{"compound": "orthorhombic potassium niobate", "system": "tantalum substituting for niobium, sublattice concentration 1/8", "method": "r²SCAN+D3(BJ)-ATM", "substitution energy [eV]": -0.73}
{"compound": "NbO5V", "space_group": "P2_1/m", "method": "r²SCAN+D3(BJ)", "mean electron effective mass [electron masses]": 2.06}